{"formula": "wolframite-type FeNbO4", "xc": "r2SCAN+U", "maximum magnetic moment on an individual atom [Bohr magnetons]": 3.98, "saturation magnetisation μ_0M_s [T]": 0.00, "E(lowest non-FM order) − E(FM) [meV per magnetic atom]": -12.6}
{"formula": "La3YFe4O12", "sg": "Pm", "xc": "r2SCAN+U", "maximum magnetic moment on an individual atom [Bohr magnetons]": 3.93, "saturation magnetisation μ_0M_s [T]": 0.00, "E(lowest non-FM order) − E(FM) [meV per magnetic atom]": -227}
{"formula": "Li4V5O8(AsO4)3", "sg": "Pm", "xc": "HSE06", "maximum magnetic moment on an individual atom [Bohr magnetons]": 0.69, "saturation magnetisation μ_0M_s [T]": 0.12, "E(lowest non-FM order) − E(FM) [meV per magnetic atom]": 0.0}
{"formula": "NaCoCl3", "sg": "Cc", "xc": "PBE", "maximum magnetic moment on an individual atom [Bohr magnetons]": 2.32, "saturation magnetisation μ_0M_s [T]": 0.00, "E(lowest non-FM order) − E(FM) [meV per magnetic atom]": -6}
{"formula": "Li4OsO5", "sg": "C2/c", "xc": "r2SCAN", "maximum magnetic moment on an individual atom [Bohr magnetons]": 0.78, "saturation magnetisation μ_0M_s [T]": 0.00}
{"formula": "TiNb4", "sg": "I4/m", "xc": "r2SCAN", "maximum magnetic moment on an individual atom [Bohr magnetons]": 0.61, "saturation magnetisation μ_0M_s [T]": 0.16, "absolute spin polarisation at the Fermi level [%]": 0.0, "E(lowest non-FM order) − E(FM) [meV per magnetic atom]": 13}
{"formula": "TaBr2F2", "sg": "P21/c", "xc": "r2SCAN+rVV10", "maximum magnetic moment on an individual atom [Bohr magnetons]": 0.31, "saturation magnetisation μ_0M_s [T]": 0.00, "E(lowest non-FM order) − E(FM) [meV per magnetic atom]": -0.9}
{"formula": "GdHf2TaB6", "sg": "Pm", "xc": "r2SCAN", "maximum magnetic moment on an individual atom [Bohr magnetons]": 7.07, "saturation magnetisation μ_0M_s [T]": 0.00, "absolute spin polarisation at the Fermi level [%]": 0.0, "E(lowest non-FM order) − E(FM) [meV per magnetic atom]": -3}
{"formula": "TiMnP", "sg": "Pnma", "xc": "PBE", "maximum magnetic moment on an individual atom [Bohr magnetons]": 1.71, "saturation magnetisation μ_0M_s [T]": 0.54, "absolute spin polarisation at the Fermi level [%]": 7, "E(lowest non-FM order) − E(FM) [meV per magnetic atom]": 20}
{"formula": "LiMn2As2", "sg": "Immm", "xc": "r2SCAN", "maximum magnetic moment on an individual atom [Bohr magnetons]": 3.80, "saturation magnetisation μ_0M_s [T]": 0.00, "absolute spin polarisation at the Fermi level [%]": 0.0, "E(lowest non-FM order) − E(FM) [meV per magnetic atom]": -265.4}
{"formula": "Li2MnWO6", "sg": "R3", "xc": "r2SCAN+U", "maximum magnetic moment on an individual atom [Bohr magnetons]": 2.53, "saturation magnetisation μ_0M_s [T]": 0.00, "E(lowest non-FM order) − E(FM) [meV per magnetic atom]": -2}
{"formula": "FeV3O9", "sg": "C2/c", "xc": "r2SCAN+U", "maximum magnetic moment on an individual atom [Bohr magnetons]": 4.01, "saturation magnetisation μ_0M_s [T]": 0.00, "E(lowest non-FM order) − E(FM) [meV per magnetic atom]": -10}